First-principles data

crystal & system & method & remark & log10 of the fractional coverage of physisorbed or chemisorbed intact molecules in equilibrium with the gas at 250 °C, not counting reactions \\
\hline
amorphous SiO$_{2}$ with 4.1 OH per 100 Å² of surface & bis(ethylbenzene)molybdenum adsorbed on a full inhibitor layer of trimethoxy(propyl)silane (bound by Si(nPr)(OMe)3 + H* → SiC5H13O2* + CH4O; 2.8 per nm²), 1.45 nm² supercell, gas pressure 10 Pa & transition-state theory on r2SCAN+rVV10 & not checked against measurements; one patch of a glass that a learned potential made; the slab has a lower form; with estimated vibrations & -8.5 \\
amorphous Si$_{3}$N$_{4}$, surface groups: 4.3 NH$_{2}$/nm² + 4.3 NH/nm² & H2 adsorbed on a full inhibitor layer of trichloro(propyl)silane (bound by Si(nPr)Cl3 + H* → SiC3H7Cl2* + HCl; 2.6 per nm²), 1.16 nm² supercell, gas pressure 10 Pa & transition-state theory on optB88-vdW//r2SCAN+rVV10 & r2SCAN+rVV10 missed its lab check on layers' densities and losses; one patch of a glass that a learned potential made; the slab has a lower form & -7.5 \\